We ran DFT (r2SCAN) on PdNi2CoGe4 [Pm] (remark: doubtful: it includes the strain energy of another functional's geometry) and found that its enthalpy of formation is -0.27 eV/atom. We ran DFT (r2SCAN) on Zr2Mn2CGe2 [I4/mmm] (remark: doubtful) and found that its enthalpy of formation is -0.65 eV/atom.